Computed values

| crystal | space group | case | theory | calculated electronic gap between occupied and empty levels [eV] |
|---|---|---|---|---|
| BaSrAl₈ | C2/m, no. 12 | neutral v_Al (site 1 of 3), supercell size: 30 atoms | PBE | 0.000 |
| YSc₂AlN₄ | P2/m, no. 10 | - | LDA | 0.078 |
| SnGe₃Si₈ | P1, no. 1 | B_Si (site 2 of 8), 1 out of 16 | PBE | 0.000 |
| SiGe | Cm | As substituting for Ge (next to 3 Ge and 1 Si), under -1% of biaxial strain in the (10-10) plane ({211} on the underlying cubic axes), 8.33% As | GFN1-xTB (tight binding) | 0.000 |
| NaCdSb | Pnma, no. 62 | In_Cd, 1 out of 8 | r2SCAN+rVV10 | 0.000 |
| MgHg₂STe₂ | P3m1, no. 156 | - | HSE06 | 0.070 |
| SiC₇ | P4̄2m, no. 111 | neutral Hᵢ, 32-atom supercell at +0.8% (001) epitaxial strain | mBJ | 1.417 |
| Cd₂Hg₅Te₇ | R3m, no. 160 | - | r²SCAN | 0.000 |